Computed values

When AgAl (space group P213) is calculated with PW91, the electronic DOS in a window of about ±0.2 eV centered on the Fermi energy is 0.245 states/eV per atom.
When Mg2Cd2SeTe3 (space group Cm) (+0.8% uniaxial strain along [001]) is calculated with r2SCAN, the maximum distance from Se to its first-shell neighbors is 2.707 Å and the mean transverse strain ε_trans is -0.263 %.